Compound; System; Method; E⊥(S) at t = 96.02 fs [eV]
initially bare Mo(100), then modified (added S: 5.1 per nm²); recoil ejection of S from the surface, kick along the outward normal to the S atom, which has 5 S-Mo bonds to the surface and is outermost, 0.79 nm² cell at 0 K, one trajectory after a recoil of 7.471 eV; r²SCAN molecular dynamics; 0.63